isolated slab with 8 metal-atom layers built from bulk ferroelectric Pca21 HfO2 in the (110) orientation, polar axis c, with 4 H2O taken up on each face per 36 Å² cell by one-shot HSE06 on r²SCAN+rVV10 orbitals and geometries (remark: the same calculation in r2SCAN+rVV10 missed its lab check) => surface formation energy (mean of both faces, relative to the crystal and free H2O at 0 K) -0.49 J/m^2, [E(slab + n H2O) − E(bare slab) − n E(H2O)]/n -1.233 eV
a free-standing (010) film of 6 cation layers cut from monoclinic (P21/c) ZrO2, with 1 HCl taken up on each face per 27 Å² cell by LDA on r²SCAN+rVV10 geometries (remark: not checked against measurements) => surface formation energy (mean of both faces, relative to the crystal and free HCl at 0 K) 0.62 J/m^2, ΔE vs. bulk m-phase (P21/c) and free HCl at 0 K 173.8 meV per cation, [E(slab + n HCl) − E(bare slab) − n E(HCl)]/n -1.600 eV
(10-11) hexagonal Ti5Si3 surface (P6_3/mcm, #193), outer planes as cut: Ti/Si/Ti2/Si at depths of 0.0/0.1/0.7/1.2 Å by RPBE//rev-vdW-DF2 (remark: not checked against measurements) => surface formation energy (at mid-range chemical potentials) 2.07 J/m^2
a free-standing (210) film of 3 cation layers cut from brookite (Pbca) TiO2, indexed on a 9.2 × 5.4 × 5.1 Å cell, bare by one-shot HSE06 on r²SCAN+rVV10 orbitals and geometries (remark: not checked against measurements) => surface formation energy (mean of both faces) 0.73 J/m^2
vacuum-separated Hf0.5Zr0.5O2 (100) slab containing 8 cation planes and constructed from the tetragonal structure (space group P42/nmc), indexed on a 3.6 × 3.6 × 5.2 Å cell, Hf and Zr in alternate planes, with 4 H2O taken up on each face per 37 Å² cell by one-shot HSE06 on r²SCAN+rVV10 orbitals and geometries (remark: the same calculation in r2SCAN+rVV10 missed its lab check) => surface formation energy (mean of both faces, relative to the crystal and free H2O at 0 K) -0.38 J/m^2
free-standing wurtzite (P6_3mc) ZnO(10-10) slab with 6 cation layers, 2×1 cell, with 1 × (O replaced by 2 Cl) on each face per 34 Å² cell by PBEsol on r²SCAN+rVV10 geometries (remark: not checked against measurements) => surface formation energy (mean of both faces, relative to the crystal and free HCl and H2O at 0 K) -0.01 J/m^2, energy relative to the bulk wurtzite (P63mc) phase and free HCl and H2O at 0 K -1.2 meV per cation, ΔE per O → 2 Cl exchange vs. the bare slab (HCl in, H2O out, negative if favorable) -2.111 eV, magnitude of the vacuum potential step across the slab 0.01 eV
(111) monoclinic CuAl surface (C2/m, #12), outer planes as cut: Al2/Cu2/Al2/Cu at depths of 0.0/0.4/0.7/1.5 Å, axes: 12.1 × 4.1 × 6.9 Å by r²SCAN+rVV10//rev-vdW-DF2 (remark: not checked against measurements) => surface formation energy (at mid-range chemical potentials) 1.71 J/m^2
unsupported monoclinic θ-Al2O3(001) film (C2/m, 5 cation layers), indexed on a 11.8 × 2.9 × 5.6 Å cell, bare by one-shot HSE06 on r²SCAN+rVV10 orbitals and geometries (remark: not checked against measurements) => surface formation energy (mean of both faces) 1.98 J/m^2, energy relative to the bulk α (corundum, R-3c) phase 466.4 meV per cation, energy of the crystal that it was cut from relative to the bulk α (corundum, R-3c) phase 45.1 meV per cation